First-principles data

According to r²SCAN, InIr2Y2 (space group Immm, #71) has an rms group velocity of electrons at the Fermi energy of 4.18 10⁵ m/s, an a-axis plasma frequency of 4.57 eV, a plasma frequency ωp along b of 2.98 eV and an unscreened plasma frequency along c of 3.53 eV. According to r²SCAN, Sc2AlSi (space group Amm2) has an rms group velocity of electrons at the Fermi energy of 3.81 10⁵ m/s, an a-axis plasma frequency of 4.62 eV, a plasma frequency ωp along b of 1.83 eV and an unscreened plasma frequency along c of 3.01 eV. According to r²SCAN, IrZrGe (space group Pnma, #62) has an rms group velocity of electrons at the Fermi energy of 3.06 10⁵ m/s, an a-axis plasma frequency of 2.54 eV, a plasma frequency ωp along b of 2.69 eV and an unscreened plasma frequency along c of 3.39 eV. At the r²SCAN level, Pb6LaSr (space group P4/mmm, #123) shows an rms group velocity of electrons at the Fermi energy of 8.00 10⁵ m/s, an a-axis plasma frequency of 5.49 eV, a plasma frequency ωp along b of 5.49 eV and an unscreened plasma frequency along c of 6.27 eV. According to r²SCAN, Cu3Sn (space group Cmcm) has an rms group velocity of electrons at the Fermi energy of 9.53 10⁵ m/s, an a-axis plasma frequency of 6.41 eV, a plasma frequency ωp along b of 5.76 eV and an unscreened plasma frequency along c of 7.06 eV. According to r²SCAN, ZrIr (space group Pm-3m) has an rms group velocity of electrons at the Fermi energy of 6.70 10⁵ m/s, an a-axis plasma frequency of 7.50 eV, a plasma frequency ωp along b of 7.50 eV and an unscreened plasma frequency along c of 7.50 eV. At the r²SCAN level, Ti3Ni4Al2 (space group P-3m1) shows an rms group velocity of electrons at the Fermi energy of 1.68 10⁵ m/s, an a-axis plasma frequency of 2.28 eV, a plasma frequency ωp along b of 2.28 eV and an unscreened plasma frequency along c of 2.31 eV. At the r²SCAN level, hcp Ru shows an rms group velocity of electrons at the Fermi energy of 7.29 10⁵ m/s, an a-axis plasma frequency of 8.60 eV, a plasma frequency ωp along b of 8.60 eV and an unscreened plasma frequency along c of 9.72 eV.